| crystal | symmetry | system | method | theoretical widest gap near the Fermi level [eV] | theoretical gap between filled and empty levels [eV] |
|---|---|---|---|---|---|
| Pb7Se4Te3 | Immm | neutral H interstitial, 28-atom cell | HSE06 hybrid DFT | 0.720 | 0.000 |